Computed values

Calculations on the Σ11 (113)[1-10] symmetric tilt grain boundary in diamond-cubic Si with DFT-PBEsol (remark: not checked against measurements) yield an excess energy of the grain boundary per unit area of 0.368 J m⁻².
With RPBE, we obtain for the FCC Al symmetric tilt GB (Σ = 51, GB plane (117), misorientation axis [1$\bar{1}$0]) (remark: the same calculation in r2SCAN missed its lab check) an excess energy of the grain boundary per unit area of 0.450 J m⁻².
With DFT-r2SCAN, we obtain for the asymmetric 59° grain boundary (-9 3 4)/(7 -1 -16) in C11b WSi2 (remark: not checked against measurements; a lower structure may exist) an excess energy of the grain boundary per unit area of 2.42 J m⁻².
With DFT-PBEsol, we obtain for the asymmetric 22.6° grain boundary (13 -11 3)/(7 13 -9) (Σ13) in bcc Mo (remark: not checked against measurements) an excess energy of the grain boundary per unit area of 2.06 J m⁻².